Simulation summary

| Formula | System | Theory | Remark | Smallest-magnitude principal value of the ⁶⁹Ga hyperfine tensor [MHz] | Middle principal value of A(⁶⁹Ga) by magnitude [MHz] | ⁶⁹Ga principal hyperfine coupling constant (largest in magnitude) [MHz] |
|---|---|---|---|---|---|---|
| gallium nitride (GaN) | Na_Ga center, charge 0, spin 1, about Cs symmetry, nucleus: Ga with 4 N at 1.93 to 1.94 Å, 1.94 Å from the atom with the most spin, mean of 2 alike, the lower in isotropic coupling's size of 2 such | HSE | the isotropic part lacks core polarization | -47.9 | -49.0 | -49.5 |
| monoclinic gallium oxide | As_O center, charge 0, spin 1/2, on the O site with 3 Ga at a mean 1.91 Å, about Cs symmetry, nucleus: Ga with 6 O at 1.94 to 2.09 Å, 4.46 Å from the atom with the most spin, mean of 2 alike | HSE | this charge is never the stable one; the isotropic part lacks core polarization | 22.5 | 22.7 | 28.9 |